Calculated properties

| compound | space group | system | method | remark | result |
|---|---|---|---|---|---|
| Y<sub>6</sub>AlTe<sub>2</sub> | P-62m | Te<sub>Y</sub><sup>0</sup> (11-fold site), 27-atom supercell, referenced to the pure elements | r2SCAN+SOC | doubtful: it includes the strain energy of another functional's geometry | formation enthalpy -1.56 eV |
| K<sub>3</sub>NbO<sub>2</sub>S<sub>2</sub> | Fmm2 | - | GGA-PBEsol | - | enthalpy of formation -1.76 eV/atom |
| Y<sub>6</sub>CSe<sub>5</sub> | C2/m | C<sub>i</sub><sup>0</sup>, 36-atom supercell | r²SCAN | - | max. displacement of host atoms 0.670 angstrom |
| tausonite (strontium titanium oxide) | - | Mn<sub>Ti</sub>, site fraction 1/8 | LDA+U | - | total magnetic moment per cell 3 Bohr magnetons; largest atomic spin magnetic moment 2.893 Bohr magnetons |
| LaIr<sub>2</sub>In<sub>2</sub> | I4/mmm | (100) slab, 4.3 Å thick film | GGA-PBEsol | - | density of states within about 0.2 eV of the Fermi energy 0.526 states/eV per atom |
| tungsten diboride | R-3m | (11-20) slab, 11.7 Å thick film | HISS+SOC | doubtful: it includes the strain energy of another functional's geometry | surface energy σ 3.83 J m-2 |
| Ta<sub>3</sub>NbV | C2/m | (100) slab, 19.8 Å thick film | LDA | - | density of states within about 0.2 eV of the Fermi energy 1.427 states/eV per atom |
| Ba<sub>2</sub>LaNbO<sub>6</sub> | C2/m | Mn<sub>Nb</sub>, site fraction 1/4 | r²SCAN | - | ΔE<sub>sub</sub> 5.81 eV |